Simulation summary

DD-RSH-CAM run on As2Se3 (space group C2/m), Cu on As's site, on the 4i site with 6 Se neighbours at a mean 2.68 Å (remark: this charge state isn't settled) finished: Cu–Se nearest-neighbour bond length for charge +2 = 2.39 Å, Cu dopant offset from the lattice site at q = +2 = 0.96 Å, Cu–Se nearest-neighbour bond length for charge -1 = 2.45 Å, Cu dopant offset from the lattice site at q = -1 = 0.10 Å, Cu–Se nearest-neighbour bond length for charge -2 = 2.45 Å, Cu dopant offset from the lattice site at q = -2 = 0.64 Å
r²SCAN+rVV10 run on GeAsSe (space group Pnna), interstitial Cu finished: Cu–Se nearest-neighbour bond length for charge +1 = 2.34 Å, Cu–Se nearest-neighbour bond length for charge -1 = 2.36 Å